Simulation summary

Formula  Case  Method  Remark  E(+2/+1) − E$_V$, with E$_V$ of amorphous Al$_2$O$_3$ [eV]  Thermodynamic transition level (+2/+1), energy below the conduction band minimum of amorphous Al$_2$O$_3$ [eV]  E(+2/+1) − E$_V$, with E$_V$ of amorphous SiO$_2$ [eV]  Thermodynamic transition level (+2/+1), energy below the conduction band minimum of amorphous SiO$_2$ [eV]
interstitial O near the interface of amorphous Al2O3 on amorphous SiO2  0.9 Å into the amorphous Al2O3 from interface 2, bonded to 4 Al at charge +2, bonded to 4 Al at charge -2  HSE06  one site in one model; a metastable level; the glass itself may hold the carrier; the defect moves or rebonds away from this site; not converged with the cell's size; an unsure charge correction; this method missed its lab check  0.52  4.92  1.01  6.47